Relaxed structures from a DFT study of interstitial O in amorphous In-Zn oxide (In:Zn = 1:3)

They can include metastable forms and reference structures, such as a clean host or a free molecule. Learned potentials proposed many of the starting structures, and made any amorphous part.

A periodic cell (In18O82Zn54, charge -2), relaxed in HSE06:
154
Lattice="12.3602 0 0 0 12.3602 0 0 0 12.3602" pbc="T T T"
O 11.379 9.83 0.181
O 4.809 6.894 0.409
O 1.14 7.912 0.427
Zn 3.524 1.49 0.528
Zn 0.878 9.907 0.518
O 2.815 4.836 0.743
O 11.494 3.331 0.943
In 1.188 3.521 0.884
O 6.767 4.312 0.857
O 6.392 0.926 1.043
O 1.506 1.407 0.973
Zn 8.752 3.966 1.049
Zn 11.592 7.138 0.961
O 3.873 11.88 1.003
O 10.963 12.308 1.193
Zn 4.029 8.577 1.331
Zn 8.32 0.414 1.386
Zn 2.051 6.491 1.371
O 9.638 5.556 1.589
O 8.891 8.693 1.633
Zn 5.929 5.906 1.737
Zn 6.166 2.693 1.8
Zn 10.902 1.73 1.896
Zn 10.557 9.883 1.905
Zn 2.155 12.095 1.923
O 8.956 2.197 1.962
O 4.28 2.34 1.995
O 0.297 5.666 1.971
Zn 3.595 4.027 2.433
Zn 11.051 4.603 2.427
O 1.273 10.459 2.369
In 5.448 11.995 2.38
In 7.153 9.264 2.512
O 5.131 9.77 2.526
Zn 8.936 6.923 2.601
O 11.526 8.192 2.625
O 7.551 11.386 2.582
O 2.874 7.68 2.7
O 6.964 7.135 2.861
Zn 1.092 8.581 2.948
O 1.774 3.658 2.974
O 4.799 5.182 3.323
O 11.87 1.714 3.629
O 10.209 10.551 3.737
O 2.376 0.309 3.772
Zn 1.439 1.974 3.765
O 6.595 2.356 3.794
Zn 1.121 5.318 3.772
In 8.599 2.53 4.037
O 10.056 3.914 4.028
Zn 11.12 12.296 4.08
Zn 3.899 6.684 4.198
Zn 1.499 10.92 4.397
Zn 8.383 11.236 4.436
O 9.431 7.103 4.547
O 5.227 12.079 4.497
O 9.382 0.702 4.616
Zn 5.655 3.935 4.614
In 10.835 8.696 4.578
O 7.208 9.383 4.621
O 0.51 9.074 4.836
In 5.106 9.869 4.874
Zn 3.634 0.894 5.082
Zn 11.601 3.007 5.118
O 12.12 4.894 5.076
O 2.183 6.26 5.099
In 7.203 7.234 5.084
O 7.102 5.102 5.155
Zn 10.249 5.47 5.188
O 3.006 9.857 5.177
O 5.1 7.7 5.381
O 0.115 11.919 5.481
Zn 1.992 8.119 5.614
O 4.64 2.547 5.69
In 6.38 1.114 5.768
O 1.705 2.572 5.762
O 7.627 11.725 6.232
O 7.979 2.423 6.367
O 10.204 9.292 6.504
Zn 9.507 1.107 6.565
Zn 0.648 5.65 6.564
Zn 11.618 10.65 6.698
O 2.897 0.127 6.757
In 0.89 0.995 6.806
O 11.316 2.193 6.901
In 3.156 3.563 6.94
In 7.883 4.754 6.996
O 9.913 5.017 7.079
O 7.906 7.005 7.132
O 12.03 7.201 7.065
O 5.007 9.965 7.057
O 4.209 5.312 7.334
Zn 10.086 7.358 7.348
Zn 4.804 7.958 7.331
In 2.959 10.409 7.258
Zn 8.895 10.485 7.324
O 2.682 8.107 7.541
O 10.261 11.921 7.499
O 0.88 10.307 7.705
Zn 6.358 11.142 7.774
O 5.887 0.704 7.882
O 1.573 4.768 7.968
Zn 0.672 8.357 8.129
Zn 10.604 3.573 8.202
Zn 3.966 0.585 8.373
Zn 2.854 6.292 8.355
Zn 7.278 2.075 8.544
O 6.837 4.02 8.547
O 7.597 9.899 8.624
O 3.371 2.434 8.699
Zn 5.412 5.329 8.817
O 0.739 0.786 8.902
O 9.32 2.009 8.944
In 10.954 0.607 9.149
O 5.429 7.322 9.072
In 7.623 7.744 9.143
O 9.836 7.79 9.204
O 3.139 11.263 9.253
In 1.009 11.035 9.701
O 11.295 4.626 9.763
Zn 0.943 4.866 9.825
O 0.639 8.848 9.995
Zn 1.923 1.961 10.057
O 11.302 11.131 10.09
Zn 4.696 2.635 10.179
O 8.04 5.953 10.222
Zn 9.977 5.998 10.295
O 2.422 6.254 10.291
O 6.612 2.203 10.48
O 5.03 4.523 10.598
In 10.925 9.006 10.589
Zn 7.378 10.324 10.607
O 5.789 11.354 10.789
O 3.57 1.23 11.013
Zn 9.103 1.816 10.964
In 7.146 4.271 10.965
O 11.218 1.438 11.055
O 1.108 3.391 11.082
Zn 2.041 8.012 11.068
Zn 5.179 7.975 11.084
O 7.013 8.405 11.146
O 9.112 9.911 11.243
Zn 11.248 3.397 11.319
In 3.771 11.248 11.31
Zn 6.548 0.566 11.509
O 9.109 3.629 11.523
Zn 3.79 5.546 11.617
O 3.653 9.114 11.702
O 1.522 11.388 11.708
O 8.533 0.218 11.778
O 10.466 7.226 11.766
Zn 10.171 11.42 11.909
Zn 8.697 8.167 12.129
Zn 0.109 0.461 12.308
